First-principles data

tetragonal Ca1 Mn1 Se3 (space group I4/m, #87), +0.75% biaxial strain in the (110) plane | PBE (remark: not the ground state) | lattice parameter along the a axis: 6.327 Å | c-axis lattice parameter: 11.32 Å | crystal density: 4.867 g/cm³ | strain component in the direction normal to (110): -0.390 %